{"formula": "Li2TeI6", "case": "ultrathin sheet", "xc": "WC", "E_vac − E_VBM [eV]": 6.38}
{"formula": "LaAlB2O6", "sg": "R-3", "case": "Y_La center, 1 in 4", "xc": "DFT-PBEsol", "calculated largest spacing between adjacent energy levels near the Fermi level [eV]": 4.835, "calculated ε(lowest unoccupied) − ε(highest occupied) [eV]": 4.835}